## ZnHgTe2 (space group Cm)
DFT-PBEsol results
formation enthalpy: -0.28 eV per atom

## Pt2Pd2Se4TeS3, sheet
DFT-PBE results
formation enthalpy: -0.27 eV per atom

## tetragonal Ge₂HfO₈Zr (space group I4̄m2, tetragonal)
RPBE results
remark: doubtful: it includes the strain energy of another functional's geometry
formation enthalpy: -2.35 eV per atom

## monoclinic intermetallic ScMnAu₄ (space group C2/m, monoclinic)
DFT-PBE results
formation enthalpy: -0.46 eV per atom

## orthorhombic N₄O₃ScSi₃Y (space group Cmm2, orthorhombic)
revPBE results
remark: doubtful: it includes the strain energy of another functional's geometry
formation enthalpy: -1.85 eV per atom

## monoclinic tin platinum sulfide SnPtS₄ (space group P2/m, monoclinic)
DFT (LDA) results
remark: doubtful: it includes the strain energy of another functional's geometry
formation enthalpy: -0.55 eV per atom

## tetragonal copper cadmium scandium sulfide CuCd₂ScS₄ (space group I4̄2m, tetragonal)
PET-OMat-S+D3(BJ) (machine-learned potential) results
formation enthalpy: -0.93 eV per atom

## LaErO3 (space group P3m1)
MACE-MPA-0 (machine-learned potential) results
formation enthalpy: -3.62 eV per atom

## orthorhombic perovskite HfO₃Sr (space group Pnma, orthorhombic)
SevenNet-0 (machine-learned potential) results
formation enthalpy: -3.43 eV per atom
expt.: formation enthalpy -426.26 kcal/mol (298 K)

## Ga2SbBi (space group I-42d)
PET-OMat-S+D3(BJ) (machine-learned potential) results
formation enthalpy: 0.01 eV per atom

## rhombohedral CMgSnTe (space group R3m, rhombohedral)
PET-OMat-S (machine-learned potential) results
formation enthalpy: 0.28 eV per atom

## tetragonal intermetallic AuTl₂ (space group I4/mcm, tetragonal)
PBE+D3(BJ) results
remark: doubtful: it includes the strain energy of another functional's geometry
formation enthalpy: 0.03 eV per atom

## monoclinic titanium tin sulfide TiSnS₄ (space group P2/m, monoclinic), atomically thin sheet, thickness 1 layer
PET-OMat-S (machine-learned potential) results
remark: doubtful: it includes the strain energy of another functional's geometry
formation enthalpy: -0.77 eV per atom

## hexagonal intermetallic TaHfCo₃Ga (space group P6̄m2, hexagonal)
AM05 results
formation enthalpy: -0.41 eV per atom

## YBi3O4Cl4, sheet
MACE-MPA-0 (machine-learned potential) results
formation enthalpy: -1.87 eV per atom

## monoclinic yttrium scandium nitride Y₂Sc₃N₅ (space group C2/m, monoclinic)
DFT-PBEsol results
formation enthalpy: -1.95 eV per atom